## amorphous In-Ga-O with In:Ga = 3:1, O atom (bonded to 4 In; 2.87 Å from the defect) at an O vacancy holding one H (charge +1; as H on metal; the missing O was bonded to 4 In; nearest metals In at 2.1 Å, In at 2.2 Å, In at 2.3 Å, In at 3.0 Å and Ga at 3.3 Å)
HSE06 on r2SCAN geometries results
remark: such values missed their lab check; a learned potential made the glass
¹⁷O quadrupolar coupling constant C_Q: 2.88 MHz